{"formula": "W(110)/m-HfO₂(010)/W(110) MIM structure with 5.6 added oxygen atoms per nm²", "case": "O atom (bonded to 2 W at 2.08 to 2.23 Å, 1 Hf at 2.17 Å and 1 La at 2.79 Å; bonded to the added La; 1.7 Å into the monoclinic HfO2(010) from the electrode's outer plane) at La on Hf's site (2.7 Å into the monoclinic HfO2(010) from the electrode's outer plane) in a stack", "xc": "LAK ΔSCF on r2SCAN geometries", "remark": "atoms' shifts narrowly missed their lab check; one small model of the interface; includes a wider rearrangement of the stack; atoms move off their sites; the oxide's binding energies are probably too high", "O 1s BE (vs. EF, calibrated to one measured line) [eV]": 530.24}